Computed values

At the DFT (r2SCAN) level, GaB₄As₄Sb (Imm2) (on the lattice of GaB4P4Sb) (remark: without LO-TO splitting) shows a highest phonon wavenumber at q = 0 (without LO–TO splitting) of 759 1/cm. At the PET-OMat-S (machine-learned potential) level, Sn5S2Se2Te (R3m) (on the lattice of Pb5S2Se2Te) (remark: without LO-TO splitting) shows a highest phonon wavenumber at q = 0 (without LO–TO splitting) of 199 1/cm. At the hybrid DFT (HSE06) level, SrPdPt₂O₆ (Cmmm) (+4.5% biaxial strain in the (100) plane, other dimensions held) (remark: without LO-TO splitting) shows a highest phonon wavenumber at q = 0 (without LO–TO splitting) of 654 1/cm. At the DFT-PBEsol level, GaGeSb (R3̄m) (remark: without LO-TO splitting) shows a highest phonon wavenumber at q = 0 (without LO–TO splitting) of 247 1/cm. At the DFT-PBEsol level, Si₇Ge₉ (P3m1) (+1.6% uniaxial strain along [0001]) (remark: without LO-TO splitting) shows a highest phonon wavenumber at q = 0 (without LO–TO splitting) of 474 1/cm. According to SG4, HgZn₃S₂Te₂ (P3m1) (remark: without LO-TO splitting) has a highest phonon wavenumber at q = 0 (without LO–TO splitting) of 311 1/cm. According to DFT-PBEsol, Rb3LaBr6 (C2/m) (on the lattice of Rb3LaCl6) (remark: without LO-TO splitting) has a highest phonon wavenumber at q = 0 (without LO–TO splitting) of 193 1/cm. According to hybrid DFT (HSE06), NbRuSi (P-6m2) (remark: without LO-TO splitting) has a highest phonon wavenumber at q = 0 (without LO–TO splitting) of 368 1/cm.